{"compound": "Sn2BiSbSe5", "space_group": "#160", "method": "HSE06", "remark": "doubtful: it includes the strain energy of another functional's geometry", "E_form [eV per atom]": -0.32}
{"compound": "LaCaSi4", "space_group": "#191", "method": "LDA", "E_form [eV per atom]": -0.55}
{"compound": "ZnGeSe3", "space_group": "#148", "method": "HSE06+D3(BJ)", "E_form [eV per atom]": -0.34}
{"compound": "TiZnAl", "space_group": "Immm", "method": "GGA-PBEsol", "E_form [eV per atom]": -0.33}
{"compound": "Ba2CuN2", "space_group": "I4/mmm", "method": "PET-MAD-S 1.6 (machine-learned potential)", "E_form [eV per atom]": -0.45}
{"compound": "Cd2Be2S3Se", "space_group": "#160", "method": "r²SCAN", "E_form [eV per atom]": -0.84}
{"compound": "Sr2RuHgO6", "space_group": "C2/m", "method": "MACE-MPA-0 (machine-learned potential)", "E_form [eV per atom]": -1.72}
{"compound": "Ti7VC4", "space_group": "#160", "method": "GGA-PBEsol", "E_form [eV per atom]": -0.69}
{"compound": "ScCu3Ga2O6", "space_group": "#164", "method": "SCAN", "remark": "doubtful: it includes the strain energy of another functional's geometry", "E_form [eV per atom]": -1.88}
{"compound": "Hf2MoN3", "space_group": "Immm", "method": "LDA", "remark": "doubtful: it includes the strain energy of another functional's geometry", "E_form [eV per atom]": -1.68}
{"compound": "Au2TiAl", "space_group": "P4/mmm", "method": "SevenNet-l3i5 (machine-learned potential)", "E_form [eV per atom]": -0.43}
{"compound": "LaMo2Sn2C", "space_group": "#123", "method": "HSE06", "E_form [eV per atom]": -0.21}